Calculated properties

the reaction Ru(hfac)2(CO)2* → Ru(CF3C(O)CC(CF3)O)(hfac)(CO)2* + H* on Ru(0001) precovered with 0.6 hfac per nm², 1.59 nm² cell, hfac: hexafluoroacetylacetonate | rev-vdW-DF2 (remark: this method missed its lab check on clean surfaces' barriers; an adsorbed state may be short-lived) | ETS − EIS, with the adsorbed reactant as initial state: 0.88 eV
Ir(acac)(CO)₂* → Ir(CO)₂* + acac* on Ir(211)/CH₃ (6.6 CH₃ per nm²), 1.82 nm² cell, acac: acetylacetonate | RPBE//rev-vdW-DF2 (remark: the reactant is unbound in this method, so this means little) | ETS − EIS, with the adsorbed reactant as initial state: 0.00 eV